DFT results

## TiCuZnSn (space group Pmmm)
DFT (r2SCAN) results
formation energy from the elements: -0.2 eV per atom